First-principles data

Q: What does DD-RSH-CAM give for a H_{i} center in ordered Mg0.25Zn0.75Se (P-43m) (chemically ordered alloy) (remark: a lower state may be missing; this method missed its lab check)?
A: The max. stable charge state q is 1 e and the lowest value of q among the stable charge states is -1 e.

Task: estimate the HSE06 result for a Li_{Pb} center in galena (lead sulfide) (remark: this method missed its lab check).
Answer: max. stable charge state q 0.00 e and lowest value of q among the stable charge states -1 e

Task: estimate the DD-RSH-CAM result for Ir on Ge's site in Ge4SeS3 (P-1) (an ordered alloy, on the 2i site with 2 S + 1 Se neighbours at a mean 2.48 Å).
Answer: max. stable charge state q 1 e and lowest value of q among the stable charge states -3 e

Q: What does DD-RSH-CAM give for Bi on Cd's site in wurtzite CdS (P63mc) (remark: a further charge may be stable; a charge may not be stable)?
A: The max. stable charge state q is 2 e.

Task: estimate the DD-RSH-CAM result for an I_{Se} center in alpha-bismuth selenide (substitutional on Wyckoff letter c (multiplicity 6), bismuth coordination number 3, mean neighbour distance 2.85 Å) (remark: a further charge may be stable; this method missed its lab check).
Answer: max. stable charge state q 1 e and lowest value of q among the stable charge states 0.00 e

Q: What does r2SCAN+rVV10 with HSE06 band edges give for a F_{Se} center in ordered Mg0.5Zn0.5Se (P-4m2) (chemically ordered alloy) (remark: this method missed its lab check)?
A: The max. stable charge state q is 1 e and the lowest value of q among the stable charge states is -1 e.

Task: estimate the DD-RSH-CAM result for a Ba_{Ga} center in ordered Ga0.25Al0.75P (P-43m) (chemically ordered alloy) (remark: this method missed its lab check).
Answer: max. stable charge state q 1 e and lowest value of q among the stable charge states -1 e

Q: What does DD-RSH-CAM give for In on Mg's site in MgZn7Se8 (F-43m) (an ordered alloy) (remark: this method missed its lab check)?
A: The max. stable charge state q is 1 e and the lowest value of q among the stable charge states is 0.00 e.